Calculated properties

Q: What does r2SCAN meta-GGA give for CaGd4O4(BO3)2 in P-1?
A: The largest site-resolved magnetic moment is 6.86 μ_B, the magnetic polarization J is 0.00 T and the lowest energy among non-FM spin configurations, referenced to FM is -3 meV per magnetic atom.